Compound; Symmetry; Functional; Average volume per atom [Å³/atom]
B₂AsP; P-4m2, tetragonal; PBEsol+D3(BJ); 12.3
Sc₃SeS₂; Immm, orthorhombic; r²SCAN; 18.6
RbKAgP; P2₁/m, monoclinic; PET-MAD-S 1.6 (machine-learned potential); 29.6
YZrZn₂; P4/mmm, tetragonal; HSE; 20.6